DFT results

With r²SCAN+rVV10, we obtain for the ligand transfer F* + Hhfac → hfac* + HF, which hands hfac to a top Y atom (originally bonded to 3 O and 3 F) on fluorinated bixbyite Y2O3(111), with 3.1 F per nm² (1.94 nm² cell) (remark: the ligand ends on another atom) an O-Y distance in the product between the atoms that were meant to bond of 4.27 angstrom.